Computed values

Q: What does RPBE give for three-coordinated Ge defect (2 × Ge, 1 × O neighbors) near the interface of Ge(001) with SiO2 (0.6 Å into the Ge from interface 1, total charge 0, reaction: Ge• + NH3 → Ge-NH2 + H) (remark: one path at one site in one model; the bonds that change differ from those named; the released atom ends up bonded, not free; not checked against measurements)?
A: The energy of the transition state relative to the neutral dangling bond alone and NH3 in the gas is 2.35 eV.